DFT results

- YNb3O6 [No. 8]: DFT (r2SCAN) magnetic moment per atom 0.00 μB per atom
- WSe5 [P1]: r²SCAN+rVV10 magnetic moment per atom 0.00 μB per atom